Computed values

With r2SCAN, we obtain for an O atom (neighbours Zn at 1.91 Å (which has 3 O), In at 2.10 Å (5 O), In at 2.10 Å (4 O); 2.87 Å from the defect) at an O vacancy (charge 0; the missing O was bonded to 2 In, 1 Ga and 1 Zn; nearest metals Zn at 1.8 Å, Ga at 1.9 Å, In at 2.6 Å, In at 2.6 Å and Ga at 3.3 Å) in amorphous InGaZnO4 of low density (4.75 g/cm³) (remark: such values missed their lab check; a learned potential made the glass) a ¹⁷O NMR quadrupolar coupling parameter C_Q of 5.84 MHz and an asymmetry η$_Q$ of the quadrupole coupling tensor of 0.38.